compound	system	method	remark	ΔEel(quartet → doublet) [eV]
gaseous TiI2⁻	quartet, anion of: titanium diiodide	PBE0-D3(BJ)//ωB97X-D3(BJ)	a ground state's spin is unsure	0.39
gaseous Rh(EtCp)⁻	quartet, anion of: (ethylcyclopentadienyl)rhodium	PBE0-D3(BJ)//ωB97X-D3(BJ)	the doublet is spin-contaminated, so the true gap may differ much	0.35